Simulation summary

crystal  case  functional  remark  isotropic part of the zinc-67 hyperfine coupling [MHz]  ⁶⁷Zn anisotropic hyperfine constant b (A∥ = a + 2b) [MHz]
zincite (ZnO)  Ag–vacancy defect pair (Ag(Zn)–Vac(Zn)), charge 0, spin 1/2, about Cs symmetry, nucleus: Zn with 4 O at 1.94 to 2.01 Å, 2.01 Å from the atom with the most spin, mean of 2 alike  PBEsol on HSE06 geometries  not a gapped ground state in this method; the isotropic part lacks core polarization  -12.4  -1.28